Within DFT (LDA), NbSrPS6 (No. 149) (at the lattice parameters of SrNbSbS6) (remark: doubtful) is found to have a density of states within about 0.2 eV of the Fermi level of 0.209 states/eV per atom.